Relaxed structures from a DFT study of N on O's site near the interface of amorphous Al2O3 on amorphous InGa3Zn2O8

They can include metastable forms and reference structures, such as a clean host or a free molecule. Learned potentials proposed many of the starting structures, and made any amorphous part.

A periodic cell (Al104Ga60In20NO315Zn40, charge +1), relaxed in HSE06:
540
Lattice="11 11 0 -11 11 0 0 0 25.3497" pbc="T T T"
Ga -2.656 3.964 0.214
O -3.164 9.368 0.195
O 7.868 9.353 0.234
O 0.269 9.911 0.26
Ga -2.667 14.95 0.258
O 0.272 20.893 0.295
In 2.507 3.918 0.426
In 2.523 14.879 0.385
O -5.45 7.185 0.575
Zn -3.515 11.304 0.633
O 5.602 7.197 0.707
Zn 7.54 11.294 0.722
Zn -7.436 11.705 0.691
Zn 3.576 11.668 0.686
Ga -1.437 9.1 0.907
Ga 5.525 16.232 0.925
Ga 3.461 18.33 0.944
Ga -1.418 20.076 0.938
Ga 3.436 7.353 0.989
Ga -5.473 16.259 0.957
O -2.072 5.516 1.122
O 3.672 5.483 1.122
O -2.047 16.508 1.112
O 3.673 16.454 1.091
In -0.038 6.202 1.224
O 1.498 7.722 1.169
O -5.217 14.214 1.191
O 5.792 14.181 1.18
O 1.537 18.721 1.16
In -0.004 17.198 1.258
O -2.064 2.881 1.594
O -1.992 13.871 1.585
O 0.318 0.995 1.745
Zn -0.114 2.877 1.663
O -7.721 10.126 1.74
O 0.342 11.998 1.735
O -8.046 13.32 1.685
O 2.968 13.3 1.673
Zn -0.044 13.885 1.669
O 3.271 10.107 1.753
Zn -9.558 9.678 1.905
Zn 1.421 9.698 1.88
O -2.026 10.559 2.098
O 8.98 10.524 2.168
O 6.287 11.337 2.217
O -4.721 11.386 2.175
O 0.721 4.48 2.318
O -1.137 7.816 2.311
O -1.109 18.796 2.338
O 0.742 15.491 2.357
Ga -4.947 13.129 2.609
Ga 6.051 13.09 2.6
O -5.012 5.539 2.741
Zn -2.702 6.437 2.749
O -7.049 7.812 2.714
O 3.934 7.816 2.769
O -5.008 16.534 2.79
Zn -2.703 17.41 2.758
O -3.769 8.032 3.008
O 7.253 7.994 3.125
Ga -0.735 11.393 3.128
Ga 10.3 11.364 3.154
Zn -2.357 3.697 3.273
Ga -5.379 7.309 3.317
Zn -2.257 14.671 3.285
Ga 5.613 7.301 3.375
Ga -7.143 9.901 3.448
In -3.71 10.032 3.427
Ga 3.851 9.858 3.462
In 7.296 9.997 3.512
Ga -8.168 13.03 3.47
Ga 2.837 13.017 3.459
O 0.364 9.856 3.583
O 0.401 20.844 3.627
O 4.661 13.55 3.839
O 0.92 6.738 3.872
Ga -0.302 8.098 3.945
O 7.276 13.437 3.94
O -3.7 13.489 3.912
O -6.341 13.569 3.852
Zn -6.224 15.611 3.923
Zn 4.792 15.583 3.877
O 0.963 17.741 3.873
Ga -0.28 19.086 3.983
Ga 1.236 4.821 4.052
O -8.122 11.366 4.144
O 2.892 11.355 4.146
Ga 1.278 15.837 4.09
Zn 2.819 18.144 4.243
O -0.996 1.821 4.283
O -2.333 5.265 4.288
Zn 2.779 7.122 4.285
O -0.984 12.882 4.258
O -2.273 16.253 4.291
O 5.417 9.687 4.399
O -5.564 9.75 4.36
O 1.736 2.947 4.575
O 3.069 5.203 4.604
O 1.778 13.968 4.576
O 3.129 16.227 4.648
O -2.342 10.707 4.877
O -8.013 8.912 4.984
O 2.935 8.899 5.023
O 8.646 10.651 4.993
O -5.817 7.219 5.132
Zn 1.597 10.343 5.103
O 5.126 7.165 5.199
Zn -9.357 10.336 5.175
Ga -2.684 12.548 5.181
Ga 8.317 12.502 5.204
Ga 5.509 13.453 5.534
O -0.989 8.04 5.618
Ga -5.515 13.483 5.551
O -5.071 15.282 5.632
O 5.92 15.261 5.588
O -0.918 19.038 5.667
O 0.478 4.698 5.779
O 0.567 15.729 5.844
Zn -0.302 2.896 5.856
Ga -6.365 8.847 5.937
Zn -0.273 13.936 5.872
Ga 4.568 8.79 5.987
O -4.357 12.153 6.028
O 6.645 12.123 6.082
In -3.187 4.982 6.202
In -3.151 15.995 6.192
Zn 4.826 16.854 6.382
O -2.255 2.848 6.489
In 2.407 3.861 6.484
Zn 4.806 5.816 6.515
O -2.236 13.881 6.479
In 2.479 14.847 6.509
Zn -0.262 6.343 6.554
In -1.866 9.614 6.652
O 0.58 10.32 6.687
O 4.088 13.424 6.726
O -6.943 13.463 6.726
Zn -0.178 17.385 6.652
In 9.2 9.587 6.772
O -10.239 10.272 6.835
O -6.448 10.449 6.957
O 4.547 10.386 6.992
O -3.882 9.198 7.188
O 7.184 9.192 7.327
Ga -4.67 10.842 7.305
Ga 6.308 10.786 7.336
O 1.012 13.475 7.431
O 0.948 2.482 7.459
O -1.809 5.731 7.459
O 1.257 7.109 7.484
O -1.777 16.74 7.463
O -4.667 6.006 7.627
O 1.39 18.076 7.613
O 3.461 5.134 7.683
O -6.746 8.052 7.73
O 3.683 16.057 7.716
O -4.668 16.963 7.725
O 4.236 8.011 7.821
Ga 0.84 8.8 7.79
Zn 1.548 11.596 7.772
Zn -9.483 11.636 7.934
O -2.087 11.292 7.984
Ga 0.992 19.778 7.981
O 9.066 11.309 8.127
Ga 4.494 12.903 8.434
Ga -6.5 12.953 8.425
O -0.897 8.97 8.537
In -2.866 13.223 8.483
In 8.077 13.195 8.472
O -0.799 19.824 8.504
Ga -7.08 9.786 8.63
O -4.814 12.187 8.63
Zn 2.807 6.694 8.685
In -4.788 7.82 8.727
Ga 3.885 9.758 8.691
O 6.174 12.125 8.671
Zn 2.992 17.678 8.721
In 6.199 7.813 8.834
O 2.054 9.542 8.897
O 3.205 11.726 8.892
O -7.766 11.751 8.919
Ga 5.465 15.813 8.915
O -3.86 3.975 9.037
Ga -5.341 15.841 9.114
Ga 0.365 2.78 9.209
Zn -2.223 5.15 9.227
O -8.826 9.49 9.182
Ga 0.45 13.741 9.211
O -3.725 14.979 9.21
Zn -2.072 16.131 9.252
O -1.255 14.233 9.504
O -1.351 3.236 9.555
O -5.483 9.67 9.602
O 0.325 11.858 9.641
O -6.445 14.361 9.596
O 5.487 9.674 9.669
Ga -1.308 10.873 9.672
O 4.536 14.267 9.652
O 0.395 0.95 9.83
O 1.679 14.957 9.845
O 1.596 3.95 9.912
O -6.139 6.279 9.917
O -3.202 7.304 9.945
Ga -1.483 7.918 9.947
Ga 9.711 11.019 9.869
Ga -1.462 18.917 9.936
O -3.161 18.276 9.988
O 4.942 6.27 10.051
O -0.921 6.238 10.357
Zn 1.969 11.058 10.375
Zn -4.542 11.194 10.449
O -0.809 17.27 10.379
O -2.643 12 10.454
O 2.075 6.941 10.611
Zn -8.69 11.197 10.618
Zn 6.318 11.228 10.563
O 8.235 12.025 10.565
Ga 3.162 3.419 10.796
Ga 3.132 14.301 10.832
O 2.313 17.918 10.771
O -1.207 9.474 11.011
O -1.187 20.497 10.989
In 0.742 5.437 11.217
In 0.85 16.416 11.203
O 3 9.792 11.342
O 2.45 12.739 11.541
In -1.824 13.572 11.646
In -1.961 2.656 11.666
Zn -3.254 6.358 11.728
Ga 4.307 17.372 11.709
N -8.376 12.848 11.752
Zn -3.129 17.289 11.767
Ga 4.493 6.311 11.864
Ga 2.212 8.276 11.902
O -8.036 9.932 11.859
O -5.311 11.823 12.022
O -0.007 14.558 11.992
O 3.559 15.625 12.042
O -0.108 3.596 12.098
O 3.562 4.685 12.071
O 5.343 12.017 12.068
Ga 2.261 19.307 12.068
O -2.866 4.505 12.155
O -2.77 15.426 12.157
O -5.02 6.932 12.365
Ga 0.878 1.98 12.482
O 6.126 6.889 12.452
Zn 3.715 11.121 12.545
O -0.688 1.072 12.771
O -0.685 12.083 12.839
Ga 1.1 12.527 12.845
Ga -1.128 20.085 12.809
Ga -1.173 9.114 12.858
O 3.51 7.472 12.981
O -2.608 7.922 12.97
O 0.62 8.347 12.997
Zn -6.688 10.688 13.018
O -7.571 12.705 12.955
O -2.482 18.843 12.967
O 0.621 19.301 13.028
O 3.481 18.361 13.095
O 0.621 5.681 13.305
O 0.729 16.608 13.323
Ga -4.785 12.857 13.374
Ga 6.182 12.858 13.43
O 2.011 11.06 13.532
Ga -4.38 8.203 13.553
Ga 6.759 8.229 13.562
O -2.934 13.11 13.65
O 8.031 13.12 13.602
Zn -7.074 14.604 13.644
O -5.032 14.645 13.674
O 5.978 14.663 13.726
Al 0.073 15.042 13.713
Al -3.219 4.128 13.845
O 6.575 10.018 13.793
Al -3.183 15.052 13.834
Zn 4.119 15.208 13.8
O -4.827 9.966 13.88
O 1.232 2.79 14.046
Al 0.106 4.152 13.972
O 1.291 13.83 14.088
Al 0.715 7.102 14.291
Al 0.739 18.028 14.301
O 9.739 10.043 14.373
O -1.331 10.031 14.453
Ga 9.468 11.964 14.543
O -1.534 4.068 14.634
Ga -1.585 11.951 14.591
O -1.441 15.048 14.611
O -3.541 5.641 14.806
Al 3.76 7.467 14.819
O -7.689 9.371 14.763
O -3.505 16.557 14.804
Al -7.268 7.593 14.947
O 4.184 5.675 15.008
O 5.787 7.58 15.1
O 3.407 9.285 15.096
O 5.529 12.342 15.13
O -5.53 12.362 15.104
O 4.178 16.73 15.113
O -5.246 7.607 15.16
Al 2.05 10.461 15.16
O 2.097 6.827 15.28
O -0.682 7.29 15.317
Al 6.493 10.821 15.326
O -0.69 18.239 15.273
Al -4.671 10.828 15.415
O 2.071 17.828 15.385
O 3.249 3.398 15.544
O 3.306 14.425 15.508
Al -5.15 16.725 15.584
Al -5.144 5.791 15.673
Al -2.23 6.489 15.732
Al -8.792 10.262 15.708
Al -2.235 17.444 15.743
Al 1.444 2.519 15.788
O 0.811 4.33 15.839
Al 2.585 5.135 15.822
Al -1.067 19.953 15.779
O -0.493 1.927 15.888
O -3.028 11.332 15.908
O 8.093 11.364 15.894
O -0.467 12.889 15.891
Al 1.472 13.506 15.853
Al 2.555 16.122 15.902
Al -1.038 9.001 15.955
O 0.7 9.645 16.022
O -8.765 11.958 15.98
O 2.314 11.954 16.05
O -2.716 8.211 16.121
O 0.867 15.267 16.121
O -2.703 19.198 16.093
Al -6.221 13.691 16.167
Al 4.806 13.688 16.165
O 0.607 20.585 16.17
Al -1.217 3.557 16.406
Al -1.145 14.55 16.395
O 5.778 9.775 16.523
O -5.178 15.093 16.5
O 5.837 15.117 16.5
O -5.333 9.766 16.638
Al -4.373 8.211 16.743
Al 6.605 8.166 16.737
Al 4.109 9.336 16.735
O -2.858 13.847 16.944
O -2.008 5.185 16.95
O 4.112 7.633 17.033
O 8.118 13.858 16.991
O -1.965 16.156 16.955
O -7.01 7.701 17.076
O -4.308 6.374 17.216
O -4.256 17.331 17.162
Al -3.66 4.409 17.389
Al -3.645 15.393 17.357
O -8.173 10.162 17.452
Al -2.992 12.183 17.477
Al 8.037 12.182 17.47
O 2.624 5.296 17.583
Al -6.687 9.303 17.647
O 2.946 10.188 17.625
O 2.677 16.258 17.649
O 1.58 2.579 17.747
O -6.65 12.894 17.651
O 4.39 12.928 17.662
Al 1.199 9.612 17.753
O 1.614 13.513 17.808
Al 2.762 12.013 17.913
Al -8.312 12.069 17.907
Al 1.007 20.565 17.934
Al 2.922 6.962 18.135
O -0.745 9.113 18.083
O -0.625 3.483 18.195
O 1.468 7.953 18.225
O -0.616 14.451 18.224
Al 1.208 15.321 18.239
Al 2.842 17.913 18.162
Al 1.25 4.356 18.321
O 6.618 11.58 18.333
O -4.395 11.587 18.381
O -1.547 11.816 18.437
O 1.447 18.939 18.363
O -0.736 20.094 18.372
Al -0.028 1.82 18.539
O -4.144 8.515 18.504
O 6.91 8.495 18.466
O 9.426 11.812 18.507
Al 0.01 12.79 18.542
O 0.176 5.742 18.569
O -10.029 11.235 18.588
O 0.963 11.176 18.595
O 0.177 16.734 18.605
Al -0.178 7.446 18.945
Al -3.707 17.787 18.932
Al -1.471 5.076 18.952
Al -3.685 6.812 18.951
Al -1.47 16.027 18.964
O -3.429 4.785 19.101
O -1.943 6.879 19.089
O -3.438 15.716 19.09
O -1.972 17.81 19.132
Al -0.239 18.407 19.062
Al -5.799 12.511 19.208
Al 5.218 12.53 19.207
Al -1.41 10.281 19.324
O -6.36 9.357 19.412
Al 6.446 10.025 19.374
Al 9.49 10.282 19.44
Al -4.519 9.993 19.553
O -7.582 11.884 19.624
O 4.805 9.325 19.66
O 3.479 11.915 19.661
O 3.515 6.787 19.768
O 3.553 17.778 19.768
O 1.929 15.254 20.047
O 1.937 4.254 20.053
O -4.956 6.424 20.133
O 6.004 6.384 20.077
O 6.062 13.878 20.125
O 0.537 1.923 20.245
O -2.889 10.206 20.229
O -4.977 13.821 20.186
O 7.995 10.055 20.266
O 0.552 12.875 20.26
Al 1.092 11.134 20.477
Al -9.963 11.191 20.508
Al -4.8 15.637 20.521
Al 6.223 15.665 20.531
Al -6.056 7.784 20.569
Al 4.973 7.793 20.633
O 2.205 9.733 20.605
O -8.878 9.75 20.57
O -5.346 11.369 20.61
O 5.777 11.44 20.623
O -1.149 4.709 20.669
O 0.264 7.5 20.661
Al -7.178 10.47 20.713
Al 3.88 10.461 20.679
O -1.128 15.692 20.696
Al 3.002 5.491 20.815
O -0.447 10.302 20.768
Al 3.017 16.457 20.798
O 0.206 18.458 20.774
O -0.522 21.402 20.844
Al 1.355 3.062 21.244
O -4.693 8.825 21.207
Al 1.403 14.023 21.216
O 4.426 4.582 21.379
O 4.44 15.547 21.357
Al 0.101 5.846 21.524
Al 1.802 8.145 21.529
Al 6.657 12.782 21.474
Al 1.769 19.159 21.535
O 6.321 8.508 21.628
Al -4.358 12.695 21.556
Al 0.153 16.772 21.581
O -7.302 8.334 21.801
O 1.857 6.236 21.922
O 3.661 8.165 21.884
Al 7.663 9.511 21.92
Al -3.314 9.677 21.872
O 1.931 17.28 21.919
O -3.733 4.843 22.025
O 8.332 13.313 21.982
O -2.684 13.38 21.953
O -3.761 15.888 22.03
Al -2.043 4.19 22.142
Al -2.097 15.221 22.102
O 2.77 13.416 22.229
O -9.929 11.427 22.295
O 1.09 11.395 22.276
O -8.272 13.48 22.257
O 0.434 3.978 22.393
O 0.57 15.004 22.396
O 3.997 10.91 22.489
O -7.068 10.969 22.504
Al -0.301 10.206 22.587
Al 4.215 14.345 22.636
Al -0.312 21.185 22.63
O -1.861 9.115 22.722
O -3.942 11.15 22.74
Al -6.807 14.391 22.665
O -1.824 20.013 22.724
O -1.152 6.071 22.75
O 5.702 13.412 22.838
O 7.176 11.062 22.853
O -5.334 13.438 22.86
O -1.13 16.927 22.857
O 0.866 8.826 23.028
Al 2.564 11.804 23.038
O 0.899 19.848 23.044
Al -8.478 11.872 23.071
O -5.891 6.475 23.191
Al -4.359 5.777 23.398
Al -6.732 7.948 23.418
Al -4.377 16.783 23.435
O 5.044 6.374 23.45
Al -1.68 7.511 23.523
Al 4.284 7.91 23.482
Al 5.45 10.801 23.532
Al -5.583 10.862 23.504
Al 8.496 12.32 23.466
Al -2.252 12.746 23.564
Al -1.672 18.434 23.562
O -1.706 3.803 23.944
O 10 11.452 23.898
O -0.948 11.569 23.89
O -1.669 14.589 23.913
O -3.369 7.148 23.955
O -5.511 9.157 24.005
O -3.354 18.109 24.029
Al 0.061 3.97 24.076
O 5.461 9.14 24.141
Al 0.1 14.996 24.056
O -6.921 14.477 24.427
O 4.11 14.48 24.393
O 2.954 8.05 24.636
O 2.963 19.026 24.589
O -8.874 11.574 24.718
O 2.155 11.56 24.694
O -4.331 4.623 24.805
Al 1.117 8.406 24.772
Al -5.26 13.597 24.769
Al 5.755 13.567 24.76
O -4.297 15.604 24.821
Al 1.127 19.399 24.782
O 5.156 11.85 24.914
O -5.835 11.857 24.93
O -3.442 12.942 24.866
O 7.565 12.887 24.863
O 0.953 5.154 25.004
O -0.684 7.729 24.977
Al -4.365 8.213 24.996
O 0.961 16.172 25.014
O -0.651 18.701 24.989
O 0.517 2.593 25.073
Al 6.651 8.194 25.063
O 0.599 13.627 25.068
Al 0.418 0.754 25.245
Al 0.453 11.769 25.227
